Computed values

Task: estimate the PBEsol with the coupling to phonons result for orthorhombic V₂RuSi (vanadium ruthenium silicide) (space group #40).
Answer: Sommerfeld coefficient γ 7.25 mJ/(mol K²)

Q: What does PBEsol with the coupling to phonons give for monoclinic LiPd₄O₅ (lithium palladium oxide) (space group #10)?
A: The Sommerfeld coefficient γ is 6.65 mJ/(mol K²).

Q: What does PBEsol with the coupling to phonons give for tetragonal Hf₅Si₃ (hafnium silicide) (space group #140)?
A: The Sommerfeld coefficient γ is 29.37 mJ/(mol K²).

Q: What does PBEsol with the coupling to phonons give for hexagonal NbTcSi (niobium technetium silicide) (space group #189)?
A: The Sommerfeld coefficient γ is 13.06 mJ/(mol K²).

Task: estimate the PBEsol with the coupling to phonons result for monoclinic In₃S₄ (indium sulfide) (space group #12).
Answer: Sommerfeld coefficient γ 4.07 mJ/(mol K²)

Q: What does PBEsol with the coupling to phonons give for trigonal As₂Nb₃Te₂ (space group #164)?
A: The Sommerfeld coefficient γ is 15.73 mJ/(mol K²).

Task: estimate the PBEsol with the coupling to phonons result for tetragonal La-Mg compound La₃Mg (space group #123).
Answer: Sommerfeld coefficient γ 29.63 mJ/(mol K²)

Task: estimate the PBEsol with the coupling to phonons result for orthorhombic LiC₅ (lithium carbide) (space group #65).
Answer: Sommerfeld coefficient γ 3.08 mJ/(mol K²)